Simulation summary

Q: What does r2SCAN+rVV10 give for SnCaCs2Cl6 (#225)?
A: The electron density-of-states effective mass is 1.9 m₀, the CB effective density of states at room temperature is 6.4e+19 cm^-3, the energy distance from the lowest conduction band to the next is 0.30 eV, the effective mass of holes is 1.4 m₀, the DOS effective mass m*_DOS (holes) is 3.4 m₀ and the valence-band effective DOS at room temperature is 1.6e+20 cm^-3.